Calculated properties

DD-PBE0 on HSE06 geometries predicts that Pt at the Zr position in monoclinic ZrO2 (#14) (charge +1, spin 1/2, about C1 symmetry, nucleus: Zr with 7 O at 2.03 to 2.38 Å, 2.38 Å from the atom with the most spin) (remark: hardly checked against measurements for such a metal; the isotropic part lacks core polarization) has a ⁹¹Zr dipolar hyperfine term T (A∥ = a_iso + 2T) of 0.30 MHz.
transition-state theory on HSE06-D3(BJ)//r2SCAN+rVV10 with a ωB97M-V cluster correction predicts that the etch step (*O)2SiF2 + HF(g) → (*O)SiF3 + *OH (HF breaking the Si-O back bond; once the site has reacted with 1 HF) on amorphous SiO2 with 1.4 free OH per nm² (at the Si that starts bonded to F at 1.58, F at 1.58, O at 1.59 and O at 1.61 Å, whose 1.59 Å bond breaks, 1.45 nm² cell) (remark: r2SCAN+rVV10 missed its lab check on barriers; one patch of a glass that a learned potential made; one site of one small amorphous model; the surface is metastable, as it has a lower form) has a base-10 logarithm of the reaction rate in s⁻¹ per unoccupied site, starting from the gaseous reactant at 1 Torr and 25 °C of -7.1, a base-10 logarithm of the reaction rate in s⁻¹ per unoccupied site, starting from the gaseous reactant at 1 Torr and 250 °C of -3.1, a base-10 logarithm of the reaction rate in s⁻¹ per unoccupied site, starting from the gaseous reactant at 1 Torr and 600 °C of -1.0, a log10 of the rate constant in s⁻¹ for reaction from the adsorbed state at 25 °C of -4.3, a log10 of the rate constant in s⁻¹ for reaction from the adsorbed state at 250 °C of 2.8 and a log10 of the rate constant in s⁻¹ for reaction from the adsorbed state at 600 °C of 6.5.
r2SCAN+rVV10//rev-vdW-DF2 predicts that the reaction Ru(tmm)(CO)3* → Ru(CH2C(CH)CH2)(CO)3* + H* on Al-terminated RuAl(100) precovered with 5.0 C2H5 per nm² (1.61 nm² cell, tmm: trimethylenemethane) (remark: the same calculation in rev-vdW-DF2 missed its lab check on clean surfaces' barriers; it binds differently on the clean surface) has a change in apparent activation energy relative to the clean surface, both measured from the gas phase of 2.27 eV.
r2SCAN ΔSCF on r2SCAN+rVV10 geometries predicts that a C atom (bonded to H and 2 C, and to 2 Mo of the surface) of intact adsorbed 2,2,6,6-tetramethyl-3,5-heptanedione (enol) on clean Mo(110) (at a coverage of 0.65/nm²) (remark: not checked against measurements) has a core-level C 1s binding-energy shift (relative to C bonded to H and 2 C in gaseous Hthd, after adding the adsorbate-free surface's work function) of -0.83 eV, an initial-state part of the C 1s shift (relative to C bonded to H and 2 C in gaseous Hthd, after adding the adsorbate-free surface's work function) of 1.89 eV and a final-state (screening) part of the C 1s shift (relative to C bonded to H and 2 C in gaseous Hthd, after adding the adsorbate-free surface's work function) of -2.72 eV.
binary-encounter-Bethe (BEB) theory on G0W0 levels//ωB97X-D3(BJ) predicts that gaseous ZnMe(NMe2) (name: (dimethylamido)(methyl)zinc) (remark: not checked against measurements) has a total ionization cross section at an incident electron energy of 8 eV of 0.0344 Å², a total ionization cross section at an incident electron energy of 10 eV of 0.410 Å², a total ionization cross section at an incident electron energy of 12 eV of 0.987 Å², a total ionization cross section at an incident electron energy of 15 eV of 2.38 Å², a total ionization cross section at an incident electron energy of 20 eV of 5.47 Å² and a total ionization cross section at an incident electron energy of 30 eV of 9.99 Å².
optB86b-vdW on r2SCAN geometries predicts that Zn diffusion by exchange with a vacancy in NbSi2 (#180) (occupying the Si lattice site, associated with a missing Si atom) (remark: not checked against measurements; activation energies built on it missed their lab check) has an Em along [001] of 0.75 eV, an upper bound on the barrier to 3D long-range migration, Em of 0.78 eV and a maximum saddle-point energy of the dopant-moving jumps, with the lowest dopant–vacancy pair as zero of 0.75 eV.
HSE predicts that V_O near the a-La2O3/a-SiO2 interface (6.1 angstroms inside the La2O3 (amorphous) from interface 1) (remark: one site in one model; a nearby site is lower; a lower state of another sort isn't counted; includes a wider rearrangement of the stack; a lower structure may be missing; this method missed its lab check) has a (+2/+1) charge transition level above the a-La2O3 VBM of 3.27 eV.
GGA-PBEsol predicts that the band of the rock of CH2 bonded to C and Ru (mixed with the bend of CH bonded to two C, Pt and Ru; twist of CH2 bonded to C and Ru; the higher in wavenumber of 2 such; one mode per cell) at the reacting site after the step Pt(MeCp)Me3 → C9H15Pt* + H* (Pt(MeCp)Me3 dissociates at a C-H bond of the ring's methyl) on clean Ru(0001) (cell area 1.0 nm²) (remark: such values missed their lab check in r2SCAN+rVV10; the product may have lower forms) has a harmonic frequency ω of 649 cm^-1.
r²SCAN gives a Ga atom (bonded to 6 O; 3.62 Å from the defect) at an O vacancy (charge +2; the missing O was bonded to 3 Ga; nearest metals Ga at 1.9 Å, Ga at 1.9 Å, Ga at 2.0 Å, Ga at 3.5 Å and Ga at 3.6 Å) in indium gallium oxide (amorphous, 1 In per 5 Ga) (remark: such values missed their lab check; a learned potential made the glass) a C_Q (e²qQ/h) of ⁷¹Ga of -21.1 MHz and an EFG asymmetry parameter η of 0.37.
HISS gives an unsaturated bond on a Si atom bonded to three O atoms, close to the interface of SiO2 on Si0.5Ge0.5(001) strained to match Si (3.6 Å into the amorphous SiO2 from interface 2, total charge 0, reaction: Si-H + HF → Si-F + H2) (remark: one path at one site in one model; not checked against measurements) a saddle-point energy measured from the neutral passivated site and a gas-phase HF molecule at infinite separation of 1.49 eV, an E_final − [E(isolated neutral passivated site) + E(HF, gas)] of -1.35 eV and a reaction energy referenced to isolated reactants, with the products fully separated of -1.37 eV.
r²SCAN gives missing N atom near the interface of an Al2O3 film on Al0.25Ga0.75N(0001) (1.5 Å deep in Al0.25Ga0.75N, interface 1, Ga-face (0001) Al0.25Ga0.75N/Al2O3) (remark: one site in one model; one charge is only metastable; the same calculation in HSE06 missed its lab check) a trap energy ET − EV for the -1/-2 transition, with respect to the Al0.25Ga0.75N valence band of 3.61 eV and a trap energy ET − EV for the -2/-3 transition, with respect to the Al0.25Ga0.75N valence band of 3.71 eV.
HSE06+D3(BJ) predicts that a tungsten vacancy close to the a-HfO2/ML-WS2 interface (3.1 Å into the monolayer WS2 from interface 2, at a site bonded to 6 S, Fermi level at the VBM of monolayer WS2, against bcc W) (remark: one site in one model; not converged with the cell's size; a broken-symmetry spin state; a hybrid's energy for a metal is a doubtful reference; not checked against measurements) has a defect formation energy E_f for q = +4 of 6.28 eV.
r²SCAN predicts that an O atom (bonded to 4 Ga; 2.53 Å from the defect) at an O vacancy holding one H (charge -1; as H on metal; the missing O was bonded to 1 In, 2 Ga and 1 Zn; nearest metals In at 1.6 Å, Ga at 2.0 Å, Ga at 2.1 Å, Zn at 2.7 Å and Ga at 3.5 Å) in amorphous In-Ga-Zn-O (In:Ga:Zn = 2:3:1) (remark: not checked against measurements; a learned potential made the glass; it may ionize in a larger cell; metals trap two of the electrons, and in HSE06 such forms are almost never as stable as charge +1; without the cell's charged background, about 0.2 eV higher per unit of positive charge; with the core hole its sign may differ) has a ΔEB(O 1s, initial state) with respect to the pristine-film O average of -0.06 eV and an initial-state O 1s core-level shift (CLS) from the same atom's binding energy in the pristine structure of -0.21 eV.
HSE06 ΔSCF predicts that a Si atom (bonded to 2 O at 1.62 to 1.64 Å and 2 N at 1.70 to 1.78 Å; bonded to the added O; 3.5 Å into the amorphous Si4O5N2 from the interface) at an N dangling bond (backed by two Si) with O in place of the N (charge 0; 3.6 Å into the amorphous Si4O5N2 from the interface) in a stack of Si(001)–Si4O5N2 interface (remark: atoms' shifts narrowly missed their lab check; one small model of the interface; the frozen core made Si's shifts 12% too large in test molecules; includes this model's interface dipole) has a Si 2p CLS vs. the average BE inside defect-free Si of 3.15 eV.
PBEsol ΔSCF on r2SCAN+rVV10 geometries predicts that a surface Hf atom (bonded to 3 O and 4 F, and to N of the adsorbate; 2.1 Å below the adsorbate-free surface's top heavy atom) beside intact adsorbed NH3 on monoclinic HfO2(-111) fluorinated to 18.3 F atoms/nm² (at a coverage of 0.76/nm²) (remark: its lab check passed, but had no case like this; the surface is metastable, as it has a lower form; its calibration, in a metal, may not carry over; a bond of the surface opens; less sure for a transition metal in a compound) has a Hf 4f7/2 BE (vs. E_vac of the adsorbate-free surface, one-point calibration to experiment) of 24.28 eV.
r2SCAN+rVV10 predicts that the reaction Mn* + 2 Cl* + HNMe2(g) → Mn vacancy + MnCl(NMe2)(g) + HCl(g) at a top Mn atom (originally bonded to 5 Cl) on MnCl2(10-14) surface (1.58 nm² surface cell) (remark: this method missed its lab check on which materials etch) has an overall reaction energy per atom removed of 4.12 eV.